DFT results

| crystal | symmetry | method | enthalpy of formation [eV atom⁻¹] | lab value |
|---|---|---|---|---|
| Sr₂AgInP₂H₂ | Pccm | r2SCAN | -0.65 | - |
| Hf3TiSn4O12 | R-3 | r2SCAN | -2.67 | - |
| CuNb₃O₈ | P-1 | r2SCAN | -2.57 | - |
| AlB₂ | Cmcm | r2SCAN | -0.03 | AlB2 (P6/mmm): formation enthalpy = -66.94 kJ/mol (298 K) |